With r2SCAN+rVV10, we obtain for CH4 adsorbed on bare amorphous Al2O3 (coverage 0.90 per nm², intact) (remark: one small patch, and a learned potential made the glass) a minimum non-bonding separation of adsorbate C from surface Al of 2.70 Å and a largest adsorption-induced change in C-H bond length of 0.010 Å.
Calculations on the dissociation of adsorbed SiH3CH3 into adsorbed CH3 and SiH3 on Si-terminated CoSi2(111) with 5.4 preadsorbed Co atoms per nm² (1.12 nm² surface supercell) with harmonic transition-state theory on optB88-vdW//rev-vdW-DF2 (remark: the same calculation in rev-vdW-DF2 missed its lab check on clean surfaces' barriers; the program warned about an electronic state; only an estimate, as no saddle converged) yield a lg(k_rev/s⁻¹) at 300 °C, site-normalised, unit coverages of 3.1.
With HSE06 on r2SCAN geometries, we obtain for a Ga atom (bonded to 4 O; to 5 O without the defect; 2.39 Å from the defect) at an O vacancy (charge 0; the missing O was bonded to 3 In and 1 Ga; nearest metals In at 1.9 Å, In at 2.1 Å, In at 2.4 Å, Ga at 2.4 Å and Ga at 3.7 Å) in amorphous oxide with a metal composition of In:Ga:Zn = 3:2:1 (remark: such values missed their lab check; a learned potential made the glass; it may ionize in a larger cell) a gallium-71 quadrupolar coupling C_Q of 21.7 MHz.
Calculations on Y substitutional at the W site of freestanding single-layer 2H-WS2 with HSE06 hybrid DFT (remark: the spin is unsure; such sites, shapes and spins missed their lab check) yield an overall spin moment when the charge is +1 of 2 μ_B.
Calculations on the third transition state in the aqueous cleavage of the Si-Si bond of Si(SiH3)2F-SiH3 (a cluster model of silicon) by F⁻ with NH4⁺ (3 further explicit waters, etchant at 1 mol/L, its parts already together, associative path; at this point: Si-O forms and H transfer) with B3LYP-D4/C-PCM yield a distance between the central Si and the leaving Si of 4.527 Å, an absolute value of the imaginary frequency of 326 cm-1, an internuclear distance of the nascent Si–O bond of 2.116 Å and an angle between the incoming and leaving groups at the reaction center of 37 degrees.
Calculations on near-interface Ga_Si in an a-SiO2/a-InGaZnO4 stack (z = 1.0 Å into a-SiO2 (z = 0 at interface 2), bonding neighbors: 4 O) with HISS (remark: one site in one model; involves a charge at which the stack's own anions bond to each other; the same calculation in HSE06 missed its lab check) yield a Fermi level above the amorphous InGaZnO4 VBM at which charge states +1 and -1 have equal formation energy of 1.62 eV.
With transition-state theory on r2SCAN+rVV10, we obtain for the ligand transfer F* + SiCl3(CH3) → Cl* + SiFCl2(CH3), which hands Cl to a top Si atom (originally bonded to 3 O and 1 F) on amorphous SiO2 with 4.1 F per nm² (1.45 nm² cell) (remark: this method missed its lab check on barriers; one patch of a glass that a learned potential made; the surface is metastable, as it has a lower form) a log10 of the rate per empty site in s⁻¹ for gas-phase reactant at 1 Torr crossing the barrier at 150 °C of -17.7, a log10 of the rate per empty site in s⁻¹ for gas-phase reactant at 1 Torr crossing the barrier at 250 °C of -14.2, a log10 of the rate per empty site in s⁻¹ for gas-phase reactant at 1 Torr crossing the barrier at 350 °C of -11.8, a log10 of the surface reaction rate constant in s⁻¹ at 150 °C, from the adsorbed state of -11.5, a log10 of the surface reaction rate constant in s⁻¹ at 250 °C, from the adsorbed state of -7.1 and a log10 of the surface reaction rate constant in s⁻¹ at 350 °C, from the adsorbed state of -4.1.
With r2SCAN+rVV10 + SOC, we obtain for interstitial Pt inside the layer in free-standing monolayer 2H-MoTe2 (remark: such values missed their lab check) an acceptor ionization energy (0/-) of 0.89 eV, a (0/-) charge transition level below the CBM of 0.15 eV, a (0/-1) transition level referenced to vacuum of -4.06 eV, a (-/2-) charge transition level above the VBM of 1.49 eV, a (-/2-) charge transition level below the CBM of -0.45 eV and a (-1/-2) transition level referenced to vacuum of -3.45 eV.
Calculations on C on Ge's site next to a vacancy of Ge in diamond-cubic Ge (space group Fd-3m) (at the measured lattice, charge -1, spin 1/2, about Cs symmetry, nucleus: Ge with 4 Ge at 2.45 Å, 6.42 Å from the atom with the most spin, mean of 2 alike) with HSE06 hybrid DFT (remark: sensitive to the k-mesh; the isotropic part lacks core polarization) yield a ⁷³Ge isotropic HF parameter a of -1.99 MHz and a ⁷³Ge axial hyperfine parameter b (defined by A∥ = a + 2b) of -0.56 MHz.
With r2SCAN on HSE06 geometries, we obtain for strontium incorporated on the hafnium sublattice adjacent to niobium incorporated on the hafnium sublattice in baddeleyite-type hafnium oxide (charge -2, spin 1/2, about C1 symmetry, nucleus: Hf with 7 O at 2.07 to 2.26 Å, 3.43 Å from the atom with the most spin) (remark: hardly checked against measurements for such a metal; the isotropic part lacks core polarization) an A_iso(¹⁷⁷Hf) of 5.18 MHz and a dipolar ¹⁷⁷Hf hyperfine coupling constant T (A∥ = a_iso + 2T) of 0.24 MHz.
Calculations on nitrogen incorporated on the oxygen sublattice adjacent to fluorine incorporated on the oxygen sublattice in m-zirconia (charge +1, spin 1/2, on the O site with 3 Zr at a mean 2.09 Å and the O site with 3 Zr at a mean 2.09 Å, about C1 symmetry, nucleus: F with 3 Zr at 2.17 to 2.35 Å, part of the defect, 2.6 Å from the atom with the most spin) with HSE06 hybrid DFT (remark: this charge is never the stable one) yield a Voronoi atomic spin population ρ of 0.000 electrons.
Calculations on the reaction B-N + HCl → B-Cl + H-N of one molecule with one B-N bond in sp²-hybridized amorphous BN (at the bond site of the lowest-energy saddle point identified) with r2SCAN on r2SCAN+rVV10 geometries (remark: barely checked against measurements; the glass is a bond-switching model; probably about 0.2 eV too low, to judge by coupled cluster on molecules; the molecule may have easier ways to react) yield an activation barrier ΔE‡ referenced to the molecule's most stable precursor state at the bond of 0.02 eV.